{"compound": "Mg4Sn5", "space_group": "I4/mmm, tetragonal", "method": "DFT (r2SCAN)", "width of the energy range where the principal components of Re ε differ in sign [eV]": 0.00, "mean imaginary part of the interband dielectric function from 800 to 2500 nm": 80}